First-principles data

When amorphous In-Ga-Sn-Zn oxide (In:Ga:Sn:Zn = 2:1:1:2) is calculated with DFT-r2SCAN (remark: a learned potential made the glass; not checked against measurements), the percentage of Sn atoms with coordination number 5 is 15 % and the percentage of Sn atoms with coordination number 6 is 85 %.